DFT results

According to r2SCAN+U and HSE06, Ca2V3O8 (P63) has a stiffness matrix element C11 of 191 GPa, a stiffness matrix element C12 of 119 GPa, a stiffness matrix element C13 of 84.7 GPa, a stiffness matrix element C33 of 175 GPa and a stiffness matrix element C44 of 17.2 GPa.

At the r2SCAN level, potassium lanthanum tetraphosphate (KLaP₄O₁₂) (P2₁) (remark: signs depend on the cell's orientation) shows a purely electronic Pockels coefficient r32 of 0.22 pm/V, a purely electronic Pockels coefficient r43 of 0.23 pm/V, a purely electronic Pockels coefficient r12 of 0.05 pm/V, a purely electronic Pockels coefficient r22 of -0.18 pm/V, a purely electronic Pockels coefficient r41 of -0.03 pm/V and a purely electronic Pockels coefficient r63 of -0.03 pm/V.

According to r2SCAN+SOC, conduction electrons in TiSe₅ (Cmcm) (remark: The undoped crystal's own electrons and holes change the coefficient by 10 μV/K or more up to 10¹⁹ per cm³ at 300 K, up to 10²⁰ at 600 K and up to 10²⁰ at 900 K, and the second set's often at heavier doping and lower temperature too. Those values hang on the gap, and on giving electrons and holes the same relaxation time. r2SCAN usually makes a gap too narrow. HSE06 gives these bands a gap of 0.13 eV) has a maximum PF/τ at room temperature of 36 ×10¹⁰ W/(m K² s), a maximum PF/τ at 600 K of 69 ×10¹⁰ W/(m K² s) and a maximum PF/τ at 900 K of 94 ×10¹⁰ W/(m K² s).

At the r2SCAN level, Ca₂TeF₂ (I4/mmm) shows an upper limit of the phonon spectrum of 424 cm-1, a highest Γ-point LO phonon wavenumber of 419 cm-1, an average phonon frequency ⟨ω⟩ of 198 cm-1, a θD (from mean phonon frequency) of 380 K, a widest gap in the phonon density of states of 0 cm-1 and a vibrational energy at 0 K of 36.8 meV per atom.